{"compound": "3C-SiC", "space_group": "F-43m", "system": "B on Si's site next to O on C's site, in its lowest form at each charge", "method": "hybrid DFT (HSE06)", "remark": "not checked against measurements", "formation enthalpy change ΔH_f of the defect (q = +1, E_F = E_VBM) at -1.5% hydrostatic volumetric strain [meV]": -147, "formation enthalpy change ΔH_f of the defect (q = +1, E_F = E_VBM) at +1.5% hydrostatic volumetric strain [meV]": 139, "ΔE_f at -2% biaxial strain in the (001) plane, lowest-energy defect orientation, q = +1, E_F = E_VBM [meV]": -197, "ΔE_f at +2% biaxial strain in the (001) plane, lowest-energy defect orientation, q = +1, E_F = E_VBM [meV]": 375, "change in defect formation energy at -1% strain under uniaxial stress along [110] for charge state +1, most favorable orientation, Fermi level at the VBM [meV]": -62, "change in defect formation energy at +1% strain under uniaxial stress along [110] for charge state +1, most favorable orientation, Fermi level at the VBM [meV]": 41}
{"compound": "diamond (carbon)", "system": "pair made of a substitutional boron atom and a substitutional aluminum atom (B_C–Al_C), energetically preferred configuration in each charge state", "method": "hybrid DFT (HSE06)", "formation enthalpy change ΔH_f of the defect (q = -1, E_F = E_VBM) at -1.5% hydrostatic volumetric strain [meV]": 506, "formation enthalpy change ΔH_f of the defect (q = -1, E_F = E_VBM) at +1.5% hydrostatic volumetric strain [meV]": -499, "ΔE_f at -2% biaxial strain in the (001) plane, lowest-energy defect orientation, q = -1, E_F = E_VBM [meV]": 1018, "ΔE_f at +2% biaxial strain in the (001) plane, lowest-energy defect orientation, q = -1, E_F = E_VBM [meV]": -1444, "change in defect formation energy at -1% strain under uniaxial stress along [110] for charge state -1, most favorable orientation, Fermi level at the VBM [meV]": 192, "change in defect formation energy at +1% strain under uniaxial stress along [110] for charge state -1, most favorable orientation, Fermi level at the VBM [meV]": -396}
{"compound": "α-calcium fluoride", "system": "fluorine vacancy defect (Vac_F), energetically preferred configuration in each charge state", "method": "hybrid DFT (HSE06)", "remark": "not checked against measurements", "formation enthalpy change ΔH_f of the defect (q = +1, E_F = E_VBM) at -1.5% hydrostatic volumetric strain [meV]": 3, "formation enthalpy change ΔH_f of the defect (q = +1, E_F = E_VBM) at +1.5% hydrostatic volumetric strain [meV]": -6, "strain-induced shift in formation energy under -2% in-plane biaxial strain on (001), q = +1, E_F = E_VBM [meV]": 49, "strain-induced shift in formation energy under +2% in-plane biaxial strain on (001), q = +1, E_F = E_VBM [meV]": 83, "ΔE_f (q = +1, E_F = E_VBM) at -1% strain under uniaxial stress along [110] [meV]": 7, "ΔE_f (q = +1, E_F = E_VBM) at +1% strain under uniaxial stress along [110] [meV]": 11}
{"compound": "fcc cobalt", "system": "substitutional vanadium atom", "method": "RPBE", "remark": "this method missed its lab check", "hydrostatic strain-induced shift in formation energy at ΔV/V = -1.5% [meV]": 21, "hydrostatic strain-induced shift in formation energy at ΔV/V = +1.5% [meV]": -21, "strain-induced change in formation energy, (111) biaxial strain of -2% [meV]": 42, "strain-induced change in formation energy, (111) biaxial strain of +2% [meV]": -37, "strain-induced shift in formation energy, uniaxial stress along [100], ε = -1% [meV]": 4, "strain-induced shift in formation energy, uniaxial stress along [100], ε = +1% [meV]": -4}
{"compound": "aluminum (Al)", "space_group": "Fm-3m", "system": "substitutional phosphorus atom (P_Al)", "method": "DFT-PBEsol", "remark": "this method missed its lab check", "hydrostatic strain-induced shift in formation energy at ΔV/V = -1.5% [meV]": -20, "hydrostatic strain-induced shift in formation energy at ΔV/V = +1.5% [meV]": 19, "strain-induced change in formation energy, (111) biaxial strain of -2% [meV]": -34, "strain-induced change in formation energy, (111) biaxial strain of +2% [meV]": 27, "strain-induced shift in formation energy, uniaxial stress along [100], ε = -1% [meV]": -1, "strain-induced shift in formation energy, uniaxial stress along [100], ε = +1% [meV]": 7}
{"compound": "wurtzite gallium(III) nitride", "system": "germanium substitutional on nitrogen (Ge_N), energetically preferred configuration in each charge state", "method": "hybrid DFT (HSE06)", "remark": "not checked against measurements", "ΔE_f (q = 0) at a hydrostatic volume change ΔV/V_0 = -1.5% [meV]": 345, "ΔE_f (q = 0) at a hydrostatic volume change ΔV/V_0 = +1.5% [meV]": -338, "change in defect formation energy at -2% biaxial strain in the (001) plane for charge state 0 [meV]": 576, "change in defect formation energy at +2% biaxial strain in the (001) plane for charge state 0 [meV]": -729, "ΔE_form (-1% strain, uniaxial stress ∥ [100], q = 0, most stable orientation) [meV]": 43, "ΔE_form (+1% strain, uniaxial stress ∥ [100], q = 0, most stable orientation) [meV]": -144}
{"compound": "sphalerite zinc(II) selenide", "system": "hydrogen at an interstitial site (H_i), energetically preferred configuration in each charge state", "method": "hybrid DFT (HSE06)", "remark": "not checked against measurements", "formation enthalpy change ΔH_f of the defect (q = -1, E_F = E_VBM) at -1.5% hydrostatic volumetric strain [meV]": 21, "formation enthalpy change ΔH_f of the defect (q = -1, E_F = E_VBM) at +1.5% hydrostatic volumetric strain [meV]": -26, "ΔE_f at -2% biaxial strain in the (001) plane, lowest-energy defect orientation, q = -1, E_F = E_VBM [meV]": -43, "ΔE_f at +2% biaxial strain in the (001) plane, lowest-energy defect orientation, q = -1, E_F = E_VBM [meV]": -128, "change in defect formation energy at -1% strain under uniaxial stress along [110] for charge state -1, most favorable orientation, Fermi level at the VBM [meV]": -55, "change in defect formation energy at +1% strain under uniaxial stress along [110] for charge state -1, most favorable orientation, Fermi level at the VBM [meV]": -41}
{"compound": "beta-Ga2O3", "space_group": "C2/m", "system": "Cu on Ga's site, in its lowest form at each charge", "method": "hybrid DFT (HSE06)", "remark": "the supercell may bias an open shell's anisotropy; not checked against measurements", "formation enthalpy change ΔH_f of the defect (q = +1, E_F = E_VBM) at -1.5% hydrostatic volumetric strain [meV]": 15, "formation enthalpy change ΔH_f of the defect (q = +1, E_F = E_VBM) at +1.5% hydrostatic volumetric strain [meV]": -17, "strain-induced shift in formation energy under -2% in-plane biaxial strain on (001), q = +1, E_F = E_VBM [meV]": 100, "strain-induced shift in formation energy under +2% in-plane biaxial strain on (001), q = +1, E_F = E_VBM [meV]": -50, "ΔE_f (q = +1, E_F = E_VBM) at -1% strain under uniaxial stress along [100] [meV]": 34, "ΔE_f (q = +1, E_F = E_VBM) at +1% strain under uniaxial stress along [100] [meV]": -35}
{"compound": "L12 scandium trialuminide", "space_group": "Pm-3m", "system": "silicon substitutional on scandium (Si_Sc)", "method": "DFT-PBEsol", "remark": "not checked against measurements", "hydrostatic strain-induced shift in formation energy at ΔV/V = -1.5% [meV]": -8, "hydrostatic strain-induced shift in formation energy at ΔV/V = +1.5% [meV]": 6, "strain-induced change in formation energy, (001) biaxial strain of -2% [meV]": -38, "strain-induced change in formation energy, (001) biaxial strain of +2% [meV]": -8, "strain-induced shift in formation energy, uniaxial stress along [100], ε = -1% [meV]": -6, "strain-induced shift in formation energy, uniaxial stress along [100], ε = +1% [meV]": -2}
{"compound": "IGZO (InGaZnO4)", "space_group": "P2/m", "system": "tantalum substitutional on gallium (Ta_Ga), ordered cations, ground-state configuration in each charge state", "method": "hybrid DFT (HSE06)", "remark": "not checked against measurements", "formation enthalpy change ΔH_f of the defect (q = +2, E_F = E_VBM) at -1.5% hydrostatic volumetric strain [meV]": 205, "formation enthalpy change ΔH_f of the defect (q = +2, E_F = E_VBM) at +1.5% hydrostatic volumetric strain [meV]": -197, "strain-induced shift in formation energy under -2% in-plane biaxial strain on (001), q = +2, E_F = E_VBM [meV]": -170, "strain-induced shift in formation energy under +2% in-plane biaxial strain on (001), q = +2, E_F = E_VBM [meV]": 183, "ΔE_f (q = +2, E_F = E_VBM) at -1% strain under uniaxial stress along [100] [meV]": -15, "ΔE_f (q = +2, E_F = E_VBM) at +1% strain under uniaxial stress along [100] [meV]": 12}
{"compound": "β-silicon nitride", "system": "sulfur substitutional on nitrogen (S_N), energetically preferred configuration in each charge state", "method": "hybrid DFT (HSE06)", "remark": "a doubtful state; not checked against measurements", "formation enthalpy change ΔH_f of the defect (q = -1, E_F = E_VBM) at -1.5% hydrostatic volumetric strain [meV]": 233, "formation enthalpy change ΔH_f of the defect (q = -1, E_F = E_VBM) at +1.5% hydrostatic volumetric strain [meV]": -240, "strain-induced shift in formation energy under -2% in-plane biaxial strain on (001), q = -1, E_F = E_VBM [meV]": 692, "strain-induced shift in formation energy under +2% in-plane biaxial strain on (001), q = -1, E_F = E_VBM [meV]": -782, "change in defect formation energy at -1% strain under uniaxial stress along [100] for charge state -1, most favorable orientation, Fermi level at the VBM [meV]": 45, "change in defect formation energy at +1% strain under uniaxial stress along [100] for charge state -1, most favorable orientation, Fermi level at the VBM [meV]": -173}
{"compound": "zircon (ZrSiO4)", "system": "aluminum substitutional on silicon (Al_Si), energetically preferred configuration in each charge state", "method": "hybrid DFT (HSE06)", "remark": "not checked against measurements", "formation enthalpy change ΔH_f of the defect (q = -1, E_F = E_VBM) at -1.5% hydrostatic volumetric strain [meV]": 107, "formation enthalpy change ΔH_f of the defect (q = -1, E_F = E_VBM) at +1.5% hydrostatic volumetric strain [meV]": -108, "strain-induced shift in formation energy under -2% in-plane biaxial strain on (001), q = -1, E_F = E_VBM [meV]": 73, "strain-induced shift in formation energy under +2% in-plane biaxial strain on (001), q = -1, E_F = E_VBM [meV]": -61, "ΔE_f (q = -1, E_F = E_VBM) at -1% strain under uniaxial stress along [100] [meV]": 15, "ΔE_f (q = -1, E_F = E_VBM) at +1% strain under uniaxial stress along [100] [meV]": -16}
{"compound": "HfZrO4", "space_group": "Pc", "system": "Al on Zr's site next to a vacancy of O, an ordered alloy, in its lowest form at each charge", "method": "hybrid DFT (HSE06)", "remark": "not checked against measurements", "formation enthalpy change ΔH_f of the defect (q = -1, E_F = E_VBM) at -1.5% hydrostatic volumetric strain [meV]": -136, "formation enthalpy change ΔH_f of the defect (q = -1, E_F = E_VBM) at +1.5% hydrostatic volumetric strain [meV]": 116, "strain-induced shift in formation energy under -2% in-plane biaxial strain on (001), q = -1, E_F = E_VBM [meV]": -270, "strain-induced shift in formation energy under +2% in-plane biaxial strain on (001), q = -1, E_F = E_VBM [meV]": 69, "ΔE_f (q = -1, E_F = E_VBM) at -1% strain under uniaxial stress along [100] [meV]": -38, "ΔE_f (q = -1, E_F = E_VBM) at +1% strain under uniaxial stress along [100] [meV]": 18}
{"compound": "c-silicon", "system": "tantalum at an interstitial site (Ta_i), energetically preferred configuration in each charge state", "method": "hybrid DFT (HSE06)", "formation enthalpy change ΔH_f of the defect (q = +2, E_F = E_VBM) at -1.5% hydrostatic volumetric strain [meV]": 108, "formation enthalpy change ΔH_f of the defect (q = +2, E_F = E_VBM) at +1.5% hydrostatic volumetric strain [meV]": -102, "ΔE_f at -2% biaxial strain in the (001) plane, lowest-energy defect orientation, q = +2, E_F = E_VBM [meV]": 372, "ΔE_f at +2% biaxial strain in the (001) plane, lowest-energy defect orientation, q = +2, E_F = E_VBM [meV]": 167, "change in defect formation energy at -1% strain under uniaxial stress along [110] for charge state +2, most favorable orientation, Fermi level at the VBM [meV]": 188, "change in defect formation energy at +1% strain under uniaxial stress along [110] for charge state +2, most favorable orientation, Fermi level at the VBM [meV]": 37}
{"compound": "θ-copper dialuminide", "space_group": "I4/mcm", "system": "phosphorus substitutional on aluminum (P_Al)", "method": "DFT-PBEsol", "remark": "not checked against measurements", "hydrostatic strain-induced shift in formation energy at ΔV/V = -1.5% [meV]": -24, "hydrostatic strain-induced shift in formation energy at ΔV/V = +1.5% [meV]": 24, "strain-induced change in formation energy, (001) biaxial strain of -2% [meV]": -110, "strain-induced change in formation energy, (001) biaxial strain of +2% [meV]": 126, "strain-induced shift in formation energy, uniaxial stress along [100], ε = -1% [meV]": -19, "strain-induced shift in formation energy, uniaxial stress along [100], ε = +1% [meV]": 24}
{"compound": "zinc-blende boron nitride", "system": "nitrogen-on-boron antisite (N_B), energetically preferred configuration in each charge state", "method": "hybrid DFT (HSE06)", "remark": "not checked against measurements", "ΔE_f (q = 0) at a hydrostatic volume change ΔV/V_0 = -1.5% [meV]": 66, "ΔE_f (q = 0) at a hydrostatic volume change ΔV/V_0 = +1.5% [meV]": -67, "formation energy shift for q = 0 under -2% in-plane biaxial strain on (001), energetically preferred orientation [meV]": 120, "formation energy shift for q = 0 under +2% in-plane biaxial strain on (001), energetically preferred orientation [meV]": -156, "ΔE_form (-1% strain, uniaxial stress ∥ [110], q = 0, most stable orientation) [meV]": -66, "ΔE_form (+1% strain, uniaxial stress ∥ [110], q = 0, most stable orientation) [meV]": -139}
{"compound": "monoclinic zirconium dioxide", "space_group": "P21/c", "system": "tantalum substitutional on zirconium (Ta_Zr), energetically preferred configuration in each charge state", "method": "hybrid DFT (HSE06)", "remark": "the supercell may bias an open shell's anisotropy; not checked against measurements", "ΔE_f (q = 0) at a hydrostatic volume change ΔV/V_0 = -1.5% [meV]": -39, "ΔE_f (q = 0) at a hydrostatic volume change ΔV/V_0 = +1.5% [meV]": 44, "change in defect formation energy at -2% biaxial strain in the (001) plane for charge state 0 [meV]": -119, "change in defect formation energy at +2% biaxial strain in the (001) plane for charge state 0 [meV]": 88, "strain-induced shift in formation energy for charge state q = 0, uniaxial stress along [100], ε = -1% [meV]": -12, "strain-induced shift in formation energy for charge state q = 0, uniaxial stress along [100], ε = +1% [meV]": 11}
{"compound": "rock-salt titanium mononitride", "space_group": "Fm-3m", "system": "tungsten substitutional on titanium (W_Ti)", "method": "DFT-PBEsol", "remark": "not checked against measurements", "hydrostatic strain-induced shift in formation energy at ΔV/V = -1.5% [meV]": 36, "hydrostatic strain-induced shift in formation energy at ΔV/V = +1.5% [meV]": -31, "strain-induced change in formation energy, (001) biaxial strain of -2% [meV]": 95, "strain-induced change in formation energy, (001) biaxial strain of +2% [meV]": -55, "strain-induced shift in formation energy, uniaxial stress along [100], ε = -1% [meV]": 17, "strain-induced shift in formation energy, uniaxial stress along [100], ε = +1% [meV]": -12}
{"compound": "alpha-aluminum oxide", "system": "pair made of hydrogen at an interstitial site and a fluorine substitutional on oxygen (H_i–F_O), energetically preferred configuration in each charge state", "method": "hybrid DFT (HSE06)", "remark": "not checked against measurements", "formation enthalpy change ΔH_f of the defect (q = -2, E_F = E_VBM) at -1.5% hydrostatic volumetric strain [meV]": 349, "formation enthalpy change ΔH_f of the defect (q = -2, E_F = E_VBM) at +1.5% hydrostatic volumetric strain [meV]": -355, "strain-induced shift in formation energy under -2% in-plane biaxial strain on (001), q = -2, E_F = E_VBM [meV]": 872, "strain-induced shift in formation energy under +2% in-plane biaxial strain on (001), q = -2, E_F = E_VBM [meV]": -1352, "change in defect formation energy at -1% strain under uniaxial stress along [100] for charge state -2, most favorable orientation, Fermi level at the VBM [meV]": 19, "change in defect formation energy at +1% strain under uniaxial stress along [100] for charge state -2, most favorable orientation, Fermi level at the VBM [meV]": -342}
{"compound": "w-aluminum nitride", "system": "gold substitutional on aluminum (Au_Al), energetically preferred configuration in each charge state", "method": "hybrid DFT (HSE06)", "remark": "not checked against measurements", "formation enthalpy change ΔH_f of the defect (q = -2, E_F = E_VBM) at -1.5% hydrostatic volumetric strain [meV]": 229, "formation enthalpy change ΔH_f of the defect (q = -2, E_F = E_VBM) at +1.5% hydrostatic volumetric strain [meV]": -226, "strain-induced shift in formation energy under -2% in-plane biaxial strain on (001), q = -2, E_F = E_VBM [meV]": 726, "strain-induced shift in formation energy under +2% in-plane biaxial strain on (001), q = -2, E_F = E_VBM [meV]": -821, "change in defect formation energy at -1% strain under uniaxial stress along [100] for charge state -2, most favorable orientation, Fermi level at the VBM [meV]": 142, "change in defect formation energy at +1% strain under uniaxial stress along [100] for charge state -2, most favorable orientation, Fermi level at the VBM [meV]": -149}
{"compound": "fluorite-type nickel disilicide", "system": "scandium substitutional on nickel (Sc_Ni)", "method": "DFT-PBEsol", "remark": "not checked against measurements", "hydrostatic strain-induced shift in formation energy at ΔV/V = -1.5% [meV]": 300, "hydrostatic strain-induced shift in formation energy at ΔV/V = +1.5% [meV]": -293, "strain-induced change in formation energy, (001) biaxial strain of -2% [meV]": 276, "strain-induced change in formation energy, (001) biaxial strain of +2% [meV]": -169, "strain-induced shift in formation energy, uniaxial stress along [100], ε = -1% [meV]": 40, "strain-induced shift in formation energy, uniaxial stress along [100], ε = +1% [meV]": -27}
{"compound": "cubic scandia", "space_group": "Ia-3", "system": "pair made of hydrogen at an interstitial site and a scandium vacancy defect (H_i–Vac_Sc), energetically preferred configuration in each charge state", "method": "hybrid DFT (HSE06)", "remark": "not checked against measurements", "ΔE_f (q = 0) at a hydrostatic volume change ΔV/V_0 = -1.5% [meV]": 75, "ΔE_f (q = 0) at a hydrostatic volume change ΔV/V_0 = +1.5% [meV]": -94, "formation energy shift for q = 0 under -2% in-plane biaxial strain on (001), energetically preferred orientation [meV]": -90, "formation energy shift for q = 0 under +2% in-plane biaxial strain on (001), energetically preferred orientation [meV]": -276, "ΔE_form (-1% strain, uniaxial stress ∥ [110], q = 0, most stable orientation) [meV]": -70, "ΔE_form (+1% strain, uniaxial stress ∥ [110], q = 0, most stable orientation) [meV]": -80}
{"compound": "wurtzite ZnO", "space_group": "P63mc", "system": "Cu on Zn's site next to a vacancy of O, in its lowest form at each charge", "method": "hybrid DFT (HSE06)", "remark": "not checked against measurements", "formation enthalpy change ΔH_f of the defect (q = +2, E_F = E_VBM) at -1.5% hydrostatic volumetric strain [meV]": 178, "formation enthalpy change ΔH_f of the defect (q = +2, E_F = E_VBM) at +1.5% hydrostatic volumetric strain [meV]": -182, "strain-induced shift in formation energy under -2% in-plane biaxial strain on (001), q = +2, E_F = E_VBM [meV]": 384, "strain-induced shift in formation energy under +2% in-plane biaxial strain on (001), q = +2, E_F = E_VBM [meV]": -451, "change in defect formation energy at -1% strain under uniaxial stress along [100] for charge state +2, most favorable orientation, Fermi level at the VBM [meV]": 84, "change in defect formation energy at +1% strain under uniaxial stress along [100] for charge state +2, most favorable orientation, Fermi level at the VBM [meV]": -42}
{"compound": "rutile stannic oxide", "system": "oxygen self-interstitial (O_i), energetically preferred configuration in each charge state", "method": "hybrid DFT (HSE06)", "remark": "not checked against measurements", "ΔE_f (q = 0) at a hydrostatic volume change ΔV/V_0 = -1.5% [meV]": 119, "ΔE_f (q = 0) at a hydrostatic volume change ΔV/V_0 = +1.5% [meV]": -118, "change in defect formation energy at -2% biaxial strain in the (001) plane for charge state 0 [meV]": 108, "change in defect formation energy at +2% biaxial strain in the (001) plane for charge state 0 [meV]": -101, "ΔE_form (-1% strain, uniaxial stress ∥ [100], q = 0, most stable orientation) [meV]": 11, "ΔE_form (+1% strain, uniaxial stress ∥ [100], q = 0, most stable orientation) [meV]": -11}